Simulation summary

crystal  symmetry  functional  high-frequency dielectric constant  ionic dielectric constant ε<sub>ion</sub>  index of refraction (n)  birefringence Δn  R (below E<sub>g</sub>)  α<sub>e</sub> [Å³ per formula unit]
Zr<sub>3</sub>PbO<sub>8</sub>  I-42m, No. 121  DFT-r2SCAN  5.50  68.9  2.34  0.156  0.162  20.2